| Crystal | Space group | lab value | Functional | Remark | B0 [GPa] |
|---|---|---|---|---|---|
| Pt5NiSi3 | Amm2, no. 38 | - | GGA-PBEsol | - | 232 |
| zinc-blende CdTe | F-43m | bulk modulus 42.1 GPa | RPBE | - | 31 |
| ordered Sn0.375Ge0.625 | P-43m, no. 215 | - | GFN1-xTB (tight binding) | - | 67 |
| ordered Sn0.25Ge0.5Si0.25O2 | Imm2, no. 44 | - | MACE-MPA-0 (machine-learned potential) | - | 211 |
| Cu6BrCl5 | P31m, no. 157 | - | LDA | - | 69 |
| AuCuSn2 | P-3m1, no. 164 | - | GGA-PBE | - | 76 |
| ordered Mg0.25Cd0.25Zn0.5O | P3m1, no. 156 | - | MACE-MPA-0 (machine-learned potential) | - | 106 |
| Ga2AlBP4 | Pm, no. 6 | - | GGA-PBEsol | - | 96 |
| rock-salt PbSe | - | bulk modulus 54 GPa (clausthalite) | LDA | - | 60 |
| Ta2NbC2Si | I4mm, no. 107 | - | PET-OMat-S (machine-learned potential) | - | 195 |
| RuCuAl4 | I422, no. 97 | - | PET-OMat-S (machine-learned potential) | doubtful: the cell is unstable against strain in DFT | 76 |
| TiMoN2 | P-3m1, no. 164 | - | MACE-MPA-0 (machine-learned potential) | - | 360 |